Calculated properties

Calculations on the gas-phase reaction Cr(C6H6)(CO)3 → Cr(CO)3 + C6H6 with a collision-limit estimate on ωB97M(2)//PBE0-D3(BJ) (remark: not checked against measurements; far from the other functionals; a ground state's spin is unsure) yield a maximum possible log10 k∞ at 200 °C, k∞ in s⁻¹ of -27.4, a maximum possible log10 k∞ at 300 °C, k∞ in s⁻¹ of -18.9 and a maximum possible log10 k∞ at 400 °C, k∞ in s⁻¹ of -12.9. With a collision-limit estimate on ωB97M(2)//PBE0-D3(BJ), we obtain for the gas-phase reaction BH3(OH2) → BH3 + H2O (remark: not checked against measurements) a maximum possible log10 k∞ at 200 °C, k∞ in s⁻¹ of 11.1, a maximum possible log10 k∞ at 300 °C, k∞ in s⁻¹ of 12.0 and a maximum possible log10 k∞ at 400 °C, k∞ in s⁻¹ of 12.6. Calculations on the gas-phase reaction [Zr(SiH3)4]2 → 2 Zr(SiH3)4 with a collision-limit estimate on ωB97M-V//PBE0-D3(BJ) (remark: not checked against measurements; unsure, as CCSD(T) disagrees; a species has a lower, rearranged form) yield a maximum possible log10 k∞ at 200 °C, k∞ in s⁻¹ of -20.6, a maximum possible log10 k∞ at 300 °C, k∞ in s⁻¹ of -12.7 and a maximum possible log10 k∞ at 400 °C, k∞ in s⁻¹ of -7.2. Calculations on the gas-phase reaction RuCp(allyl)(CO) → RuCp(CO) + allyl with a collision-limit estimate on ωB97M-V//PBE0-D3(BJ) (remark: not checked against measurements; unsure, as CCSD(T) disagrees) yield a maximum possible log10 k∞ at 200 °C, k∞ in s⁻¹ of -18.2, a maximum possible log10 k∞ at 300 °C, k∞ in s⁻¹ of -11.4 and a maximum possible log10 k∞ at 400 °C, k∞ in s⁻¹ of -6.7. With a collision-limit estimate on r2SCAN-D4//PBE0-D3(BJ), we obtain for the gas-phase reaction Rh(MeCp)(C2H4)2 → Rh(MeCp)(C2H4) + C2H4 (remark: not checked against measurements) a maximum possible log10 k∞ at 200 °C, k∞ in s⁻¹ of -0.9, a maximum possible log10 k∞ at 300 °C, k∞ in s⁻¹ of 2.5 and a maximum possible log10 k∞ at 400 °C, k∞ in s⁻¹ of 4.8. Calculations on the gas-phase reaction [AlCl2(SMe)]2 → 2 AlCl2(SMe) with a collision-limit estimate on ωB97M(2)//PBE0-D3(BJ) (remark: not checked against measurements) yield a maximum possible log10 k∞ at 200 °C, k∞ in s⁻¹ of -2.4, a maximum possible log10 k∞ at 300 °C, k∞ in s⁻¹ of 1.4 and a maximum possible log10 k∞ at 400 °C, k∞ in s⁻¹ of 4.1. Calculations on the gas-phase reaction V(vinyl)Cl3 → VCl3 + vinyl with a collision-limit estimate on ωB97M-V//PBE0-D3(BJ) (remark: not checked against measurements; unsure, as CCSD(T) disagrees) yield a maximum possible log10 k∞ at 200 °C, k∞ in s⁻¹ of -2.3, a maximum possible log10 k∞ at 300 °C, k∞ in s⁻¹ of 1.3 and a maximum possible log10 k∞ at 400 °C, k∞ in s⁻¹ of 3.9. Calculations on the gas-phase reaction GeH2(PH3) → GeH2 + PH3 with a collision-limit estimate on ωB97M(2)//PBE0-D3(BJ) (remark: not checked against measurements) yield a maximum possible log10 k∞ at 200 °C, k∞ in s⁻¹ of 7.5, a maximum possible log10 k∞ at 300 °C, k∞ in s⁻¹ of 9.1 and a maximum possible log10 k∞ at 400 °C, k∞ in s⁻¹ of 10.1. With a collision-limit estimate on r2SCAN-D4//PBE0-D3(BJ), we obtain for the gas-phase reaction BMe2(SiCl3) → BMe2 + SiCl3 (remark: not checked against measurements) a maximum possible log10 k∞ at 200 °C, k∞ in s⁻¹ of -18.8, a maximum possible log10 k∞ at 300 °C, k∞ in s⁻¹ of -12.2 and a maximum possible log10 k∞ at 400 °C, k∞ in s⁻¹ of -7.6. Calculations on the gas-phase reaction PH2Br → PH2 + Br with a collision-limit estimate on ωB97M(2)//PBE0-D3(BJ) (remark: not checked against measurements) yield a maximum possible log10 k∞ at 200 °C, k∞ in s⁻¹ of -13.6, a maximum possible log10 k∞ at 300 °C, k∞ in s⁻¹ of -8.4 and a maximum possible log10 k∞ at 400 °C, k∞ in s⁻¹ of -4.8. With a collision-limit estimate on PBE0-D3(BJ), we obtain for the gas-phase reaction Co(CO)2(NO)(N2) → Co(CO)(NO)(N2) + CO (remark: not checked against measurements; the functionals disagree widely) a maximum possible log10 k∞ at 200 °C, k∞ in s⁻¹ of 3.5, a maximum possible log10 k∞ at 300 °C, k∞ in s⁻¹ of 6.1 and a maximum possible log10 k∞ at 400 °C, k∞ in s⁻¹ of 7.9. Calculations on the gas-phase reaction BMe(NH2)2 → BMe(NH2) + NH2 with a collision-limit estimate on ωB97M-V//PBE0-D3(BJ) (remark: not checked against measurements) yield a maximum possible log10 k∞ at 200 °C, k∞ in s⁻¹ of -40.6, a maximum possible log10 k∞ at 300 °C, k∞ in s⁻¹ of -30.2 and a maximum possible log10 k∞ at 400 °C, k∞ in s⁻¹ of -23.0. With a collision-limit estimate on PBE0-D3(BJ), we obtain for the gas-phase reaction Te(OSiMe3)2 → Te(OSiMe3) + OSiMe3 (remark: not checked against measurements) a maximum possible log10 k∞ at 200 °C, k∞ in s⁻¹ of -11.2, a maximum possible log10 k∞ at 300 °C, k∞ in s⁻¹ of -5.7 and a maximum possible log10 k∞ at 400 °C, k∞ in s⁻¹ of -1.8. With a collision-limit estimate on PBE0-D3(BJ), we obtain for the gas-phase reaction Mg(iPr)2 → Mg(iPr) + iPr (remark: not checked against measurements) a maximum possible log10 k∞ at 200 °C, k∞ in s⁻¹ of -1.0, a maximum possible log10 k∞ at 300 °C, k∞ in s⁻¹ of 2.5 and a maximum possible log10 k∞ at 400 °C, k∞ in s⁻¹ of 5.0. Calculations on the gas-phase reaction ZnHCl → ZnH + Cl with a collision-limit estimate on CCSD(T)//PBE0-D3(BJ) (remark: not checked against measurements) yield a maximum possible log10 k∞ at 200 °C, k∞ in s⁻¹ of -34.0, a maximum possible log10 k∞ at 300 °C, k∞ in s⁻¹ of -25.3 and a maximum possible log10 k∞ at 400 °C, k∞ in s⁻¹ of -19.1.